[r2SCAN + spin-orbit coupling] Zr3PbO4F6 (Fm-3m, no. 225), holes in the valence band: Seebeck coefficient at 300 K and a carrier concentration of 1e+18 cm⁻³ = 478 uV/K, Seebeck coefficient at 300 K and a carrier concentration of 1e+19 cm⁻³ = 283 uV/K, Seebeck coefficient at 300 K and a carrier concentration of 1e+20 cm⁻³ = 108 uV/K, Seebeck coefficient at 300 K and a carrier concentration of 1e+21 cm⁻³ = 27 uV/K
[HSE06 hybrid DFT] Bi2TmO4Br (P4/mmm, no. 123), holes in the valence band: Seebeck coefficient at 300 K and a carrier concentration of 1e+18 cm⁻³ = 556 uV/K, Seebeck coefficient at 300 K and a carrier concentration of 1e+19 cm⁻³ = 359 uV/K, Seebeck coefficient at 300 K and a carrier concentration of 1e+20 cm⁻³ = 175 uV/K, Seebeck coefficient at 300 K and a carrier concentration of 1e+21 cm⁻³ = 66 uV/K
[r2SCAN + spin-orbit coupling] ordered AlSb0.5P0.5 (P-4m2, no. 115), conduction-band electrons (remark: The undoped crystal's own electrons and holes change the coefficient by 10 μV/K or more up to 10¹⁸ per cm³ at 900 K, and the second set's often at heavier doping and lower temperature too. Those values hang on the gap, and on giving electrons and holes the same relaxation time. r2SCAN usually makes a gap too narrow. HSE06 gives these bands a gap of 1.05 eV): Seebeck coefficient at 300 K and a carrier concentration of 1e+18 cm⁻³ = -380 uV/K, Seebeck coefficient at 300 K and a carrier concentration of 1e+19 cm⁻³ = -196 uV/K, Seebeck coefficient at 300 K and a carrier concentration of 1e+20 cm⁻³ = -65 uV/K
[HSE06 + spin-orbit coupling] ferroelectric LiTaO3 (R3c), electrons: Seebeck coefficient at 300 K and a carrier concentration of 1e+18 cm⁻³ = -648 uV/K, Seebeck coefficient at 300 K and a carrier concentration of 1e+19 cm⁻³ = -451 uV/K, Seebeck coefficient at 300 K and a carrier concentration of 1e+20 cm⁻³ = -268 uV/K, Seebeck coefficient at 300 K and a carrier concentration of 1e+21 cm⁻³ = -126 uV/K
[HSE06 + spin-orbit coupling] HT-TiPtGe (Pnma), electrons: Seebeck coefficient at 300 K and a carrier concentration of 1e+18 cm⁻³ = 14 uV/K, Seebeck coefficient at 300 K and a carrier concentration of 1e+19 cm⁻³ = 8 uV/K, Seebeck coefficient at 300 K and a carrier concentration of 1e+20 cm⁻³ = -41 uV/K, Seebeck coefficient at 300 K and a carrier concentration of 1e+21 cm⁻³ = -31 uV/K
[r2SCAN + spin-orbit coupling] lead carbodiimide (Pnma, no. 62), holes in the valence band: Seebeck coefficient at 300 K and a carrier concentration of 1e+18 cm⁻³ = 678 uV/K, Seebeck coefficient at 300 K and a carrier concentration of 1e+19 cm⁻³ = 480 uV/K, Seebeck coefficient at 300 K and a carrier concentration of 1e+20 cm⁻³ = 283 uV/K, Seebeck coefficient at 300 K and a carrier concentration of 1e+21 cm⁻³ = 102 uV/K
[r2SCAN + spin-orbit coupling] scandium(III) carbonate (I2_13, no. 199), holes in the valence band (remark: The holes are so heavy that they may hop rather than move in bands, which the calculation assumes): Seebeck coefficient at 300 K and a carrier concentration of 1e+18 cm⁻³ = 829 uV/K, Seebeck coefficient at 300 K and a carrier concentration of 1e+19 cm⁻³ = 630 uV/K, Seebeck coefficient at 300 K and a carrier concentration of 1e+20 cm⁻³ = 432 uV/K, Seebeck coefficient at 300 K and a carrier concentration of 1e+21 cm⁻³ = 231 uV/K
[r2SCAN + spin-orbit coupling] SnBaTeO6 (P-31c, no. 163), holes in the valence band (remark: The holes are so heavy that they may hop rather than move in bands, which the calculation assumes): Seebeck coefficient at 300 K and a carrier concentration of 1e+18 cm⁻³ = 779 uV/K, Seebeck coefficient at 300 K and a carrier concentration of 1e+19 cm⁻³ = 580 uV/K, Seebeck coefficient at 300 K and a carrier concentration of 1e+20 cm⁻³ = 382 uV/K, Seebeck coefficient at 300 K and a carrier concentration of 1e+21 cm⁻³ = 185 uV/K